| Formula | Symmetry | Case | Method | Mean distance to the nearest neighbour [Å] | Distance between the film's outermost nuclei [Å] | Shortest distance between two atoms [Å] |
|---|---|---|---|---|---|---|
| BeGeAs<sub>2</sub> | P3m1 | (11-20)-oriented surface, t<sub>film</sub> = 7.6 Å | DFT (PBEsol) | 2.262 | 6.057 | 2.176 |
| YSc<sub>4</sub>N<sub>5</sub> | I4/m | (110)-oriented surface, t<sub>film</sub> = 10.2 Å | DFT (PBEsol) | 2.111 | 9.078 | 1.983 |
| NbW2Mo | Cmm2 | (010) surface, 6.7 Å film | DFT (PBEsol) | 2.698 | 4.566 | 2.665 |
| MnPdGe | P-62m | (10-10)-oriented surface, t<sub>film</sub> = 10.2 Å | DFT (PBEsol) | 2.534 | 8.344 | 2.426 |
| carborundum | Pmma | (100)-oriented surface, t<sub>film</sub> = 7.5 Å | r2SCAN meta-GGA | 1.761 | 6.276 | 1.516 |
| Ga<sub>2</sub>NAs | P3m1 | (11-20)-oriented surface, t<sub>film</sub> = 7.1 Å | DFT (PBEsol) | 2.031 | 6.647 | 1.864 |
| delafossite silver aluminum oxide | R-3m | (11-20)-oriented surface, t<sub>film</sub> = 8.6 Å | DFT (PBEsol) | 1.896 | 7.347 | 1.770 |
| δ-Ni<sub>2</sub>Al<sub>3</sub> | P-3m1 | (0001)-oriented surface, t<sub>film</sub> = 9.8 Å | DFT (PBE) | 2.424 | 8.193 | 2.410 |
| beta-brass (CuZn) | - | (110)-oriented surface, t<sub>film</sub> = 10.5 Å | DFT (PBE) | 2.547 | 8.639 | 2.522 |
| CoPdAs | Pnma | (010)-oriented surface, t<sub>film</sub> = 3.7 Å | DFT (PBE) | 2.380 | 2.067 | 2.307 |
| α-cristobalite gallium orthophosphate | - | (110)-oriented surface, t<sub>film</sub> = 5.0 Å | DFT (PBEsol) | 1.596 | 2.458 | 1.543 |
| TiSb2 | I4/mcm | (101) surface, 6.5 Å film | DFT (PBEsol) | 2.760 | 5.100 | 2.710 |
| α-PbO2-type germanium oxide | Pbcn | (100)-oriented surface, t<sub>film</sub> = 6.6 Å | DFT (PBE) | 1.842 | 6.378 | 1.783 |
| LiAg | P6<sub>3</sub>/mmc | (10-10)-oriented surface, t<sub>film</sub> = 12.7 Å | DFT (PBE) | 2.729 | 12.29 | 2.610 |
| RbAuO<sub>2</sub> | Cmcm | (100)-oriented surface, t<sub>film</sub> = 4.7 Å | DFT (PBEsol) | 2.167 | 2.780 | 2.000 |
| ZnGeAs2 | R3m | (11-20) surface, 6.0 Å film | DFT (PBEsol) | 2.404 | 4.653 | 2.365 |